Computed values

Q: What does r2SCAN meta-GGA give for S1 Se2 Zn3(13-3) surface in Cc, No. 9 (S1 Se2 Zn3-terminated, with S1 Se2 Zn3 beneath, from the bulk band edges)?
A: The ionisation energy is 6.04 eV.